Relaxed structures from a DFT study of CuCl adsorbed on Al/Cu-terminated η2-CuAl(001) (axes b < c < a)

They can include metastable forms and reference structures, such as a clean host or a free molecule. Learned potentials proposed many of the starting structures, and made any amorphous part.

A slab (Al60ClCu56), relaxed in rev-vdW-DF2 with the first 80 atoms held:
117
Lattice="11.861 0 0 -5.7262 10.3872 0 0 0 27.5" pbc="T T F"
Al 3.222 1.439 6
Cu 5.719 1.651 6.026
Al -0.295 3.516 6
Cu 2.202 3.728 6.026
Al 8.048 5.594 6
Cu -1.315 5.806 6.026
Al 4.531 7.671 6
Cu 7.028 7.883 6.026
Al 1.013 9.749 6
Cu 3.511 9.961 6.026
Al 8.217 1.863 6.053
Al 4.699 3.94 6.053
Al 1.182 6.018 6.053
Al -2.335 8.095 6.053
Al 6.008 10.173 6.053
Cu 1.074 1.818 7.314
Cu 9.417 3.895 7.314
Cu 5.9 5.973 7.314
Cu 2.382 8.05 7.314
Cu -1.135 10.128 7.314
Cu 10.333 1.429 7.399
Cu 6.815 3.507 7.399
Cu 3.298 5.584 7.399
Cu -0.219 7.662 7.399
Cu -3.737 9.739 7.399
Al 5.745 1.694 8.638
Al 2.228 3.772 8.638
Al -1.29 5.849 8.638
Al 7.054 7.926 8.638
Al 3.536 10.004 8.638
Al 2.954 0.985 8.86
Al -0.563 3.063 8.86
Al 7.78 5.14 8.86
Al 4.263 7.217 8.86
Al 0.745 9.295 8.86
Al 0.163 0.276 9.083
Al 8.507 2.353 9.083
Al 4.989 4.431 9.083
Al 1.472 6.508 9.083
Al -2.046 8.586 9.083
Cu 7.436 0.541 10.321
Cu 3.919 2.618 10.321
Cu 0.401 4.696 10.321
Cu -3.116 6.773 10.321
Cu 5.227 8.851 10.321
Cu 4.834 0.152 10.406
Cu 1.317 2.229 10.406
Cu -2.201 4.307 10.406
Cu 6.143 6.384 10.406
Cu 2.625 8.462 10.406
Al 9.552 0.107 11.668
Cu 0.189 0.319 11.694
Al 2.686 0.531 11.72
Al 6.035 2.185 11.668
Cu 8.532 2.397 11.694
Al -0.832 2.608 11.72
Al 2.517 4.262 11.668
Cu 5.015 4.474 11.694
Al 7.512 4.686 11.72
Al -1 6.34 11.668
Cu 1.497 6.551 11.694
Al 3.995 6.763 11.72
Al -4.518 8.417 11.668
Cu -2.02 8.629 11.694
Al 0.477 8.841 11.72
Cu 7.404 0.486 12.982
Cu 3.886 2.564 12.982
Cu 0.369 4.641 12.982
Cu -3.148 6.718 12.982
Cu 5.195 8.796 12.982
Cu 4.802 0.097 13.067
Cu 1.284 2.175 13.067
Cu -2.233 4.252 13.067
Cu 6.111 6.33 13.067
Cu 2.593 8.407 13.067
Al 0.214 0.362 14.305
Al 8.557 2.44 14.305
Al 5.04 4.517 14.305
Al 1.523 6.595 14.305
Al -1.995 8.672 14.305
Al 5.784 1.76 14.524
Al 7.092 7.992 14.524
Al 3.576 10.07 14.533
Al 2.264 3.813 14.569
Al -1.271 5.902 14.569
Al 2.994 1.02 14.744
Al 7.791 5.191 14.744
Al 4.29 7.264 14.746
Al 0.773 9.341 14.746
Al -0.532 3.116 14.781
Cu 10.252 1.293 16.085
Cu 6.721 3.369 16.065
Cu 0.648 5.114 16.079
Cu 3.18 5.479 16.086
Cu -0.255 7.508 16.086
Cu -3.813 9.59 16.064
Cu 7.698 0.98 16.167
Cu 4.172 3.06 16.176
Cu -2.852 7.209 16.176
Cu 5.485 9.293 16.167
Al 0.6 0.993 17.115
Al 8.923 3.082 17.115
Al 5.386 5.147 17.12
Al -1.61 9.279 17.12
Cu 3.055 1.125 17.242
Cu 7.853 5.296 17.242
Cu 4.35 7.375 17.237
Cu 0.84 9.447 17.237
Al 5.52 1.303 17.294
Cu -0.48 3.204 17.314
Al 6.819 7.54 17.294
Al 3.281 9.573 17.277
Al 2.045 3.38 17.411
Al -1.545 5.501 17.411
Al 1.853 7.154 17.488
Cu 0.563 4.971 18.612
Cl 1.554 6.648 19.738

A slab (Al60ClCu56), relaxed in rev-vdW-DF2 with the first 80 atoms held:
117
Lattice="11.861 0 0 -5.7262 10.3872 0 0 0 27.5" pbc="T T F"
Al 3.222 1.439 6
Cu 5.719 1.651 6.026
Al -0.295 3.516 6
Cu 2.202 3.728 6.026
Al 8.048 5.594 6
Cu -1.315 5.806 6.026
Al 4.531 7.671 6
Cu 7.028 7.883 6.026
Al 1.013 9.749 6
Cu 3.511 9.961 6.026
Al 8.217 1.863 6.053
Al 4.699 3.94 6.053
Al 1.182 6.018 6.053
Al -2.335 8.095 6.053
Al 6.008 10.173 6.053
Cu 1.074 1.818 7.314
Cu 9.417 3.895 7.314
Cu 5.9 5.973 7.314
Cu 2.382 8.05 7.314
Cu -1.135 10.128 7.314
Cu 10.333 1.429 7.399
Cu 6.815 3.507 7.399
Cu 3.298 5.584 7.399
Cu -0.219 7.662 7.399
Cu -3.737 9.739 7.399
Al 5.745 1.694 8.638
Al 2.228 3.772 8.638
Al -1.29 5.849 8.638
Al 7.054 7.926 8.638
Al 3.536 10.004 8.638
Al 2.954 0.985 8.86
Al -0.563 3.063 8.86
Al 7.78 5.14 8.86
Al 4.263 7.217 8.86
Al 0.745 9.295 8.86
Al 0.163 0.276 9.083
Al 8.507 2.353 9.083
Al 4.989 4.431 9.083
Al 1.472 6.508 9.083
Al -2.046 8.586 9.083
Cu 7.436 0.541 10.321
Cu 3.919 2.618 10.321
Cu 0.401 4.696 10.321
Cu -3.116 6.773 10.321
Cu 5.227 8.851 10.321
Cu 4.834 0.152 10.406
Cu 1.317 2.229 10.406
Cu -2.201 4.307 10.406
Cu 6.143 6.384 10.406
Cu 2.625 8.462 10.406
Al 9.552 0.107 11.668
Cu 0.189 0.319 11.694
Al 2.686 0.531 11.72
Al 6.035 2.185 11.668
Cu 8.532 2.397 11.694
Al -0.832 2.608 11.72
Al 2.517 4.262 11.668
Cu 5.015 4.474 11.694
Al 7.512 4.686 11.72
Al -1 6.34 11.668
Cu 1.497 6.551 11.694
Al 3.995 6.763 11.72
Al -4.518 8.417 11.668
Cu -2.02 8.629 11.694
Al 0.477 8.841 11.72
Cu 7.404 0.486 12.982
Cu 3.886 2.564 12.982
Cu 0.369 4.641 12.982
Cu -3.148 6.718 12.982
Cu 5.195 8.796 12.982
Cu 4.802 0.097 13.067
Cu 1.284 2.175 13.067
Cu -2.233 4.252 13.067
Cu 6.111 6.33 13.067
Cu 2.593 8.407 13.067
Al 0.214 0.362 14.305
Al 8.557 2.44 14.305
Al 5.04 4.517 14.305
Al 1.523 6.595 14.305
Al -1.995 8.672 14.305
Al 5.782 1.758 14.537
Al 7.094 7.992 14.533
Al 3.58 10.075 14.531
Al 2.275 3.809 14.555
Al -1.272 5.887 14.576
Al 2.999 1.006 14.731
Al 7.778 5.194 14.742
Al -0.558 3.107 14.752
Al 4.285 7.275 14.755
Al 0.796 9.347 14.755
Cu 3.201 5.458 16.049
Cu -0.283 7.538 16.023
Cu 10.257 1.29 16.082
Cu 6.734 3.367 16.069
Cu 0.663 5.078 16.07
Cu -3.825 9.6 16.068
Cu 7.696 0.979 16.184
Cu 4.169 3.062 16.179
Cu -2.848 7.213 16.193
Cu 5.484 9.293 16.188
Al 0.608 1.018 17.138
Al 8.944 3.087 17.11
Al 5.399 5.145 17.114
Al -1.621 9.293 17.112
Cu 3.059 1.128 17.224
Cu 7.868 5.297 17.248
Al 5.516 1.315 17.314
Cu -0.456 3.216 17.273
Al 1.822 7.138 17.315
Cu 4.33 7.365 17.254
Al 6.814 7.535 17.302
Cu 0.832 9.441 17.258
Al 3.282 9.581 17.285
Al -1.522 5.513 17.421
Al 2.094 3.393 17.523
Cu 0.573 5.21 18.569
Cl 2.329 4.186 19.68
